{"formula": "Co3RuSc2", "sg": "P6_3/mmc, hexagonal", "xc": "DFT (r2SCAN)", "hyperbolic window width [eV]": 0.00, "mean interband ε″ (800–2500 nm)": 52}
{"formula": "F6LiRb2Zn", "sg": "R-3m, rhombohedral", "xc": "DFT (r2SCAN)", "(ρλ)_max (worst transport axis) [×10⁻¹⁶ Ω m²]": 268, "transport spin polarization [%]": -100}
{"formula": "SrLaPt", "sg": "P4/mmm", "xc": "DFT (r2SCAN)", "EFG Vzz (Sr) [×10²¹ V/m²]": -10.5, "strontium electric field gradient (EFG) asymmetry parameter": 0.00, "unsigned quadrupole coupling constant (QCC) of Sr [MHz]": 77.4, "highest Sr NQR frequency [MHz]": 12.9, "EFG Vzz (La) [×10²¹ V/m²]": 8.52, "lanthanum electric field gradient (EFG) asymmetry parameter": 0.00}
{"formula": "TlNiCl3", "sg": "P63/mmc", "xc": "hybrid DFT (HSE06)", "calculated direct band gap [eV]": 4.29, "calculated Eg (with SOC) [eV]": 4.17}
{"formula": "GaGeSc", "sg": "Cmcm, orthorhombic", "xc": "DFT (r2SCAN)", "Sc 3d PDOS per atom integrated over occupied states": 2.0, "occupied Sc 3d band center relative to the Fermi level [eV]": -1.97, "Ga 4s PDOS per atom integrated over occupied states": 1.2, "occupied Ga 4s band center relative to the Fermi level [eV]": -5.90, "Ga 4p PDOS per atom integrated over occupied states": 2.0, "occupied Ga 4p band center relative to the Fermi level [eV]": -3.27}
{"formula": "Au6CuIn2", "sg": "P4_2/mnm, tetragonal", "xc": "DFT (r2SCAN)", "imaginary part of the interband dielectric function at 0.5 eV": 102, "imaginary part of the interband dielectric function at 0.75 eV": 91, "imaginary part of the interband dielectric function at 1 eV": 30, "imaginary part of the interband dielectric function at 1.25 eV": 16, "imaginary part of the interband dielectric function at 1.5 eV": 17, "imaginary part of the interband dielectric function at 2 eV": 12}
{"formula": "CMn2Ni4Zn2", "sg": "I4/mmm, tetragonal", "xc": "DFT (r2SCAN)", "C 2p PDOS per atom integrated over occupied states": 3.6, "occupied C 2p band center relative to the Fermi level [eV]": -5.26}
{"formula": "AgIn4Sn", "sg": "Fddd, orthorhombic", "xc": "DFT (r2SCAN)", "imaginary part of the interband dielectric function at 0.5 eV": 173, "imaginary part of the interband dielectric function at 0.75 eV": 91, "imaginary part of the interband dielectric function at 1 eV": 65, "imaginary part of the interband dielectric function at 1.25 eV": 49, "imaginary part of the interband dielectric function at 1.5 eV": 36, "imaginary part of the interband dielectric function at 2 eV": 17}
{"formula": "Au2GeSr", "sg": "Cmcm, orthorhombic", "xc": "DFT (r2SCAN)", "imaginary part of the interband dielectric function at 3 eV": 15, "imaginary part of the interband dielectric function at 5 eV": 4.9}
{"formula": "AgFe2Pd3", "sg": "P4/mmm, tetragonal", "xc": "DFT (r2SCAN)", "Fermi-level density of states [per eV per atom]": 0.70}
{"formula": "La2Mg3", "sg": "P4/mmm", "xc": "DFT (r2SCAN)", "ħω_p [eV]": 2.69, "root-mean-square Fermi velocity [×10⁵ m/s]": 3.48, "resistivity–mean free path product (ρλ) [×10⁻¹⁶ Ω m²]": 26.5, "lowest Drude plasma frequency [eV]": 2.23, "highest plasma frequency ωp in any direction [eV]": 2.89, "ρ0λ along the best axis [×10⁻¹⁶ Ω m²]": 23.7}
{"formula": "TiRhAl", "sg": "P-62m", "xc": "DFT (r2SCAN)", "remark": "metallic, and in good metals electrons carry most of the heat", "K/μ": 2.46, "longitudinal elastic wave velocity (vl) [km/s]": 6.36, "sound velocity vT (shear mode) [km/s]": 3.27, "average sound velocity [km/s]": 3.66, "T_Debye [K]": 442, "minimum phonon thermal conductivity [W m⁻¹ K⁻¹]": 1.2}
{"formula": "Cu3Se4", "sg": "C2/m", "xc": "DFT (r2SCAN)", "average Bader volume per Cu atom [Å3]": 12.6, "average Bader volume per Se atom [Å3]": 23.2}
{"formula": "LaZn", "sg": "Pnma, orthorhombic", "xc": "DFT (r2SCAN)", "average Bader volume per La atom [Å3]": 27.1, "average Bader volume per Zn atom [Å3]": 25.5}
{"formula": "Cu2MgSnTe4", "sg": "I-4, tetragonal", "xc": "r²SCAN+rVV10", "elastic constant C16 [GPa]": 1.3}
{"formula": "Y2RhIr3", "sg": "R-3m", "xc": "DFT (r2SCAN)", "EFG Vzz (Y) [×10²¹ V/m²]": -0.63, "yttrium electric field gradient (EFG) asymmetry parameter": 0.00, "EFG Vzz (Rh) [×10²¹ V/m²]": -8.23, "rhodium electric field gradient (EFG) asymmetry parameter": 0.00}